Tl₃PbF₅ [P4/nmm, no. 129] / HSE06 / calculated energy gap: 3.5 eV
CuRhTeSe3 [Pm] / r2SCAN / crystal density: 7.09 g/cm³ / ΔE vs. competing phases: 38 meV/atom / energy of cohesion: 3.49 eV/atom / N(E_F): 0.27 per eV per atom
KMn₃O₆ [Cmcm, no. 63] / r2SCAN / largest local moment: 3.19 Bohr magnetons / net magnetization: 0.00 T / E(lowest non-FM order) − E(FM): -39 meV per magnetic atom
LiCuS [P-43m, no. 215] / HSE06 / total magnetic moment per atom: 0.0 μB/atom